DFT results

## ordered Sn0.4Si0.6C in Cm, -2.4% uniaxial strain along [010]
GGA-PBE results
ΔE vs. the undeformed cell: 8.063 meV atom⁻¹
applied uniaxial stress (σ > 0 for tension): -8.468 GPa